Computed values

crystal & symmetry & system & functional & remark & result \\
\hline
polar o-ZrO$_{2}$ co-doped on the cation sublattice with Si (3.12%) and Ti (3.12%) & - & stress-free, one quasi-random Zr30SiTiO64 cell, single domain, axis 1 the long one and 3 along the polarization as counted from fluorite & DFT-r2SCAN & not checked against measurements; the polar phase is strongly distorted & elastic constant C11 268 GPa; elastic constant C22 399 GPa; elastic constant C33 402 GPa; elastic constant C23 143 GPa; elastic constant C13 99 GPa; elastic constant C12 115 GPa \\
reaction Al(N(CH3)2)Cl2* → AlCl2* + N(CH3)2* on Al/Cu-terminated η2-CuAl(001) (axes b < c < a) & - & - & optB88-vdW//rev-vdW-DF2 & the same calculation in rev-vdW-DF2 missed its lab check & activation barrier from the adsorbed reactant 1.24 eV; energy of the transition state relative to the gas-phase reactant -1.50 eV \\
4H-silicon carbide & P6$_{3}$mc & C–C defect pair ($\mathrm{C_{i}}$–$\mathrm{C_{i}}$), net spin 1 μB at charge +1 and 0 μB at charge 0 & DFT-HSE06 & such values missed their lab check & relaxation energy (charge +1, from the geometry of charge 0) 0.45 eV; Huang Rhys factor (charge +1, from the geometry of charge 0) 5.7; effective phonon energy (charge +1, along the +1/0 configuration coordinate) 72 meV; relaxation energy (charge 0, from the geometry of charge +1) 0.51 eV; Huang Rhys factor (charge 0, from the geometry of charge +1) 6.0; effective phonon energy (charge 0, along the +1/0 configuration coordinate) 80 meV \\
gas-phase silylation Co(tmeda)Cl2 + SiH2Cl2 → Co(SiHCl2)(tmeda)Cl + HCl & - & tmeda: tetramethylethylenediamine & transition-state theory with Eckart tunneling on ωB97M-V//ωB97X-D3(BJ) & not checked against measurements & log10 of the rate constant in cm³ molecule⁻¹ s⁻¹ (100 °C, high-pressure limit) -36.2; log10 of the rate constant in cm³ molecule⁻¹ s⁻¹ (200 °C, high-pressure limit) -31.8; log10 of the rate constant in cm³ molecule⁻¹ s⁻¹ (300 °C, high-pressure limit) -29.0; log10 of the rate constant in cm³ molecule⁻¹ s⁻¹ (400 °C, high-pressure limit) -26.9 \\
bare W(110) & - & reaction GaMe3 → GaMe2* + Me* (dissociative adsorption), 1.13 nm² cell & r2SCAN+rVV10 & this method missed its lab check on barriers; no saddle was found; the barrier from the intact adsorbed state is unknown & activation barrier (from the start of the path) 0.00 eV \\
amorphous phase of In-Ga-Zn-O with 2:3:1 cation stoichiometry & - & O atom (bonded to 2 In, 1 Ga and 1 Zn; 2.83 Å from the defect) at interstitial H (charge -1; as H on metal; nearest metals Zn at 1.6 Å, Zn at 1.8 Å, In at 2.6 Å, Ga at 3.1 Å and Ga at 3.4 Å) & DFT-r2SCAN & not checked against measurements; a learned potential made the glass; usually not the lowest form at this charge; includes a lasting rearrangement of the glass; without the cell's charged background, about 0.2 eV higher per unit of positive charge; with the core hole its sign may differ & initial-state O 1s binding-energy shift (relative to its element's mean in the defect-free film) -0.45 eV; initial-state O 1s binding-energy shift (relative to the same atom without the defect) -0.05 eV \\
rhenium & P6$_{3}$/mmc & in shear on (0001) along [1-100], other stresses relaxed & DFT-PBEsol & in r2SCAN the structure is unstable, or nearly so, even before it's strained & true shear stress (at 8.8% shear strain) 11.7 GPa; true shear stress (at 9.2% shear strain) 11.5 GPa; true shear stress (at 9.6% shear strain) 10.9 GPa; true shear stress (at 10.5% shear strain) 9.94 GPa \\
SiH$_{3}$Cl* → SiH$_{3}$* + Cl* on Co/Si-terminated CoSi(100) with 1.9 EtCp/nm² preadsorbed & - & 1.56 nm² cell & RPBE//rev-vdW-DF2 & it may split as it lands & activation barrier from the adsorbed reactant 0.55 eV \\
hafnon (hafnium silicate) & - & Ge replacing Hf, charge +1, spin 1/2, about C1 symmetry, nucleus: O with 1 Si at 1.61 Å and 2 Hf at 2.11 to 2.24 Å, 2.61 Å from the atom with the most spin & r2SCAN on HSE06 geometries & - & quadrupole coupling eQVzz/h of ¹⁷O -1.90 MHz; net spin on the atom (in its Voronoi cell) 0.058 electrons \\
*CHC(O)CHCC → *CCCHC(C)O + *H over Rh(100) & - & - & harmonic transition-state theory on optB88-vdW//rev-vdW-DF2 & the same calculation in rev-vdW-DF2 missed its lab check on barriers & log10 of the forward rate constant in s⁻¹ (200 °C) 7.3; log10 of the forward rate constant in s⁻¹ (300 °C) 8.5; log10 of the forward rate constant in s⁻¹ (400 °C) 9.4; log10 of the backward rate constant in s⁻¹ (300 °C, per site at unit coverages) 6.9 \\
amorphous phase of In-Ga-Zn-O with 1:3:6 cation stoichiometry & - & O atom (bonded to 1 Ga and 3 Zn; 3.43 Å from the defect) at interstitial H (charge -1; as a hydroxyl; nearest metals Ga at 2.3 Å, Zn at 2.3 Å, Zn at 2.6 Å, Zn at 2.7 Å and Zn at 2.8 Å) & LAK on r2SCAN geometries & such values missed their lab check; a learned potential made the glass; metals trap two of the electrons, and in HSE06 such forms are almost never as stable as charge +1 & quadrupole coupling C_Q of ¹⁷O 2.42 MHz \\
(0001) face of hexagonal-phase La$_{2}$O$_{3}$ after hydroxylation, with OH at an areal density of 10.0 nm⁻² & - & C atom (bonded to O and 2 C, and to O of the surface) of intact adsorbed hexafluoroacetylacetone (enol), coverage 0.83 per nm² & r2SCAN+rVV10 & one of several forms of this termination; the surface is metastable, as it has a lower form; a bond of the surface opens & bond length C-O 1.43 Å; shortest bond length C-C 1.51 Å; longest bond length C-C 1.55 Å; bond length C-O (to the surface) 1.38 Å; height above the adsorbate-free surface's top heavy atom 1.2 Å \\
post-reactive complex for Ga(CH$_{3}$)$_{3}$ + SiF$_{4}$ → Ga(CH$_{3}$)$_{2}$F + SiF$_{3}$CH$_{3}$ (ligand exchange, gas phase) & - & singlet & r2SCAN-D4//ωB97X-D3(BJ) & not checked against measurements & enthalpy at 298 K relative to the separated reactants -41.4 kJ/mol \\
the gas-phase dissociation LaCl3(PMe3)⁻ → LaCl2(PMe3)⁻ + Cl & - & - & ωB97M-V//ωB97X-D3(BJ) & not checked against measurements; a ground state's spin is unsure & dissociation energy at 0 K 5.75 eV \\
hydrogen transfer from adsorbed SiHBr$_{2}$ to the Si-terminated HfSi(210) surface (b < c < a setting) to form adsorbed SiBr$_{2}$ & - & - & harmonic transition-state theory on RPBE//rev-vdW-DF2 & - & log10 of the forward rate constant in s⁻¹ (200 °C) 4.4; log10 of the forward rate constant in s⁻¹ (300 °C) 6.0; log10 of the forward rate constant in s⁻¹ (400 °C) 7.1; log10 of the backward rate constant in s⁻¹ (300 °C, per site at unit coverages) 7.8 \\
Al substituting for Si near the Si$_{3}$N$_{4}$/Al$_{0.25}$Ga$_{0.75}$N interfaces on both polar faces & - & 1.7 Å into the amorphous Si3N4 from interface 1, the metal face, (0001), of Al0.25Ga0.75N against Si3N4, at a site bonded to 4 N & DFT-HSE06 & one site in one model; involves a charge at which the stack's own anions bond to each other; this method missed its lab check & effective correlation energy U (charge 0) 0.58 eV \\
a-Al$_{2}$O$_{3}$/β-Ga$_{2}$O$_{3}$(-201) & - & O atom (bonded to 2 Al at 1.76 to 1.78 Å with an angle of 127°; 4.8 Å from the defect's centre; 1.0 Å into the amorphous Al2O3 from the interface) at an O vacancy (charge 0; 1.0 Å into the amorphous Al2O3 from the interface) in a stack & HSE06 ΔSCF & atoms' shifts narrowly missed their lab check; one small model of the interface; the glass has partly ordered & core-level O 1s binding-energy shift (relative to the same atom without the defect) 0.04 eV \\
hydroxylated (101) face of α-cristobalite (SiO$_{2}$) bearing 4.9 Q³ silanols per nm² & - & etch step (*O)SiCl3 + Cl2(g) → *OCl + SiCl4(g) (Cl2 breaking the last Si-O back bond; once the site has reacted with 2 HCl), 1.63 nm² cell & HSE06-D3(BJ)//r2SCAN+rVV10 & - & calculated gap of the thin slab with its surface states (before the step) 7.51 eV; highest occupied level of the slab (before the step, relative to vacuum) -8.90 eV; lowest unoccupied level of the slab (before the step, relative to vacuum) -1.40 eV; calculated gap of the thin slab with its surface states (after the step, with any gaseous product gone) 5.57 eV; highest occupied level of the slab (after the step, with any gaseous product gone, relative to vacuum) -8.53 eV; lowest unoccupied level of the slab (after the step, with any gaseous product gone, relative to vacuum) -2.96 eV \\
α-Al2O3 & R-3c & Y on Al's site next to Y on Al's site, charge -1, spin 1/2, about C1 symmetry, nucleus: Al with 6 O at 1.81 to 1.99 Å, 4.73 Å from the atom with the most spin & DFT-HSE06 & the isotropic part lacks core polarization & principal ²⁷Al hyperfine value (smallest in size) 44.6 MHz; principal ²⁷Al hyperfine value (middle in size) 44.7 MHz; principal ²⁷Al hyperfine value (largest in size) 49.0 MHz \\
perovskite (BaTiO$_{3}$)_8 containing 2 Ba-site Na and 2 Ti-site Ta & - & one quasi-random cell, stress-free & DFT (LDA) & not checked against measurements & energy relative to 0.75 perovskite BaTiO3 + 0.25 perovskite NaTaO3 87.6 meV per formula unit \\
hydroxylated m-HfO$_{2}$(-111) with 2.3 terminal and 2.3 bridging OH groups per nm² & - & gain peak (mostly the bend of CH bonded to two C and Hf; the 4th highest in wavenumber of 4 such) in the infrared difference spectrum (after less before, reacting groups only, field normal to the surface, 20 cm-1 line width) of the step O-H* + HfCp2Cl2 → O-Hf(C5H5)2Cl* + HCl, 1.3 nm² cell & r2SCAN+rVV10 & such values missed their lab check in r2SCAN+rVV10; other bonds also changed, which the equation doesn't show; the product may have lower forms & harmonic wavenumber 1036 cm-1 \\
the aqueous conversion of [Ce(H3SiO4)2(H2O)6]⁺ (square antiprismatic, doublet, ligand bound by 2 O, protonated at O ×6) to [Ce(H3SiO4)2(H2O)5]⁺ (capped trigonal prismatic, doublet, ligand bound by 2 O, protonated at O ×6) & - & balanced by liquid water; ligand, in any protonation state: silicate & LC-ωPBE-D3(BJ)/SMD//B3LYP-D4 with no outer waters & not checked against measurements & standard Gibbs energy change at 25 °C -8.1 kJ/mol \\
gaseous SeMe(tBu) & - & name: (tert-butyl)(methyl)selenium & binary-encounter-Bethe (BEB) theory on G0W0 levels//ωB97X-D3(BJ) & not checked against measurements & electron-impact ionization rate coefficient (Maxwellian electrons, kT = 2 eV) 8.2e-16 m³/s; electron-impact ionization rate coefficient (Maxwellian electrons, kT = 3 eV) 5.4e-15 m³/s; electron-impact ionization rate coefficient (Maxwellian electrons, kT = 5 eV) 3.1e-14 m³/s; electron-impact ionization rate coefficient (Maxwellian electrons, kT = 10 eV) 1.5e-13 m³/s \\
interstitial H in amorphous In-Mg-O with an In/Mg atomic ratio of 5/1 & - & 145-atom sample no. 5 & DFT-HSE06 & a learned potential made the glass; the activation energy is too high, to judge by measurements on In-Ga-Zn oxides & long-range migration barrier from the deepest site (charge +1) 0.99 eV \\
wurtzite AlN(0001) film sandwiched between two Pt(111) electrodes under short-circuit boundary conditions & - & 8 cation planes thick, fcc Pt strained to fit the film, abrupt single-domain model, with 1/3 N added for each outermost cation at its top interface, at the bottom electrode & PBEsol with a finer k-mesh on r2SCAN+rVV10 geometries & the same calculation in r2SCAN+rVV10 missed its lab check; an electrode reconstructed; includes any change in the interface's bonding & change in the electron barrier on polarization switching (pointing away from the electrode minus toward it) -0.03 eV \\
interstitial H in amorphous In-Ga-Mg-O with an In:Ga:Mg atomic ratio of 1:1:1 & - & 154-atom sample no. 1 & HSE06 (relaxed in HSE06) + transition-state theory with r2SCAN prefactors & a learned potential made the glass; the activation energy is too high, to judge by measurements on In-Ga-Zn oxides; corrected for the glass's own relaxation & activation energy of the defect's diffusivity (charge +1, 100 to 400 °C) 1.33 eV; log10 of the diffusivity's Arrhenius prefactor in cm²/s (charge +1, 100 to 400 °C) -0.7 \\
*CH$_{3}$CH$_{2}$OH → *CH$_{3}$CHOH + *H on C$_{2}$H$_{5}$*-precovered Ru(0001), 4.9 C$_{2}$H$_{5}$* nm⁻² & - & 1.02 nm² cell & optB88-vdW//rev-vdW-DF2 & the same calculation in rev-vdW-DF2 missed its lab check on clean surfaces' barriers; the layer has a lower arrangement that the search missed; the barrier may be too high, as the path starts above the reactants' lowest state; the search may have missed a lower arrangement of the layer & activation barrier from the adsorbed reactant 1.13 eV; reverse activation barrier from the separately adsorbed products 0.81 eV; energy of the transition state relative to the gas-phase reactant 0.43 eV; energy of the transition state less that on the clean surface, both relative to the gas 0.56 eV \\
oxidation of the Si-Si bond in the silicon cluster model SiH$_{2}$(OH)-SiH$_{3}$ by aqueous H$_{2}$O$_{2}$/HCl & - & 3 further explicit waters, etchant at 1 mol/L, its parts already together, multistep oxidation & LC-ωPBE-D3(BJ)/SMD//B3LYP-D4 & this method missed its lab check; in ωB97M-V/SMD it lies below a neighboring minimum, so is no barrier from that side & Gibbs energy of the second transition state relative to the separated reactants (H transfer, 25 °C) 34.7 kJ/mol \\
Si$_{30}$B$_{8}$O$_{72}$ model of borosilicate glass with four B for every 15 Si & - & reaction Si-O + NH3 → Si-NH2 + H-O of one molecule with one Si-O bond, at one 1.63 Å bond picked for a low transition state and for a low product, with the attacked Si bonded to 4 O, and the leaving O to 1 B and 1 Si at an angle of 137° to the bond, in the product & r2SCAN+rVV10 & the glass is a bond-switching model & Bader charge of the attacked Si 3.23 e; Bader charge of the leaving O -1.48 e; Bader charge of the molecule's N -1.63 e; Bader charge of the transferred H 0.65 e \\
cyclo[CH(SiI)CHCHCHCH]* ⟶ (Cp)* + SiI* on CoSi$_{2}$(110) with mixed Co/Si termination & - & - & harmonic transition-state theory on r2SCAN+rVV10//rev-vdW-DF2 & the same calculation in rev-vdW-DF2 missed its lab check on barriers & log10 of the forward rate constant in s⁻¹ (200 °C) 5.6; log10 of the forward rate constant in s⁻¹ (300 °C) 7.1; log10 of the forward rate constant in s⁻¹ (400 °C) 8.2; log10 of the backward rate constant in s⁻¹ (300 °C, per site at unit coverages) 2.6 \\
aqueous F⁻ etching step breaking the Si-O bond of Si(CH$_{2}$CH$_{2}$CF$_{3}$)(CH$_{3}$)$_{2}$-OSiH$_{3}$ (silylated oxide or low-k film cluster model) & - & 3 further explicit waters, etchant at 1 mol/L, associative path & ωB97M-V/C-PCM//B3LYP-D4 & this method missed its lab check; the change with temperature is unreliable & log10 of the Eyring rate per bond in s⁻¹ (80 °C, 1 mol/L of etchant) -1.0 \\
wurtzite AlN & P63mc & Ca on Al's site next to Zn on Al's site, charge +1, spin 3/2, about Cs symmetry, nucleus: N with 2 Al at 1.86 Å, 1 Zn at 2.07 Å and 1 Ca at 2.19 Å, 3.74 Å from the atom with the most spin & DFT-HSE06 & a state with opposed spins is lower; the ground state is unsure & net p spin on the atom (in its PAW sphere) 0.456 electrons \\